A dilute Ta impurity in Mn2Al3 [P4132, no. 213] was studied in DFT-r2SCAN (remark: it replaces Al; with a chemical potential of -0.16 eV for the replaced atom), where its solution enthalpy referenced to the pure solute element equals -0.07 eV.
A dilute B solute on Si's site in Ti2Ge3Si [C2221] was studied in DFT-r2SCAN (remark: with a chemical potential of -0.27 eV for the replaced atom), where its solution enthalpy referenced to the pure solute element equals 1.54 eV.
Within DFT-r2SCAN, a dilute P solute in NiSi [Pmmn] (remark: it replaces Si; with a chemical potential of -0.16 eV for the replaced atom) is found to have a solution enthalpy referenced to the pure solute element of 0.42 eV.
Within DFT-r2SCAN, a dilute Cr solute in TiRe [Pm-3m] (remark: it replaces Re; with a chemical potential of -0.52 eV for the replaced atom) is found to have a solution enthalpy referenced to the pure solute element of 0.14 eV.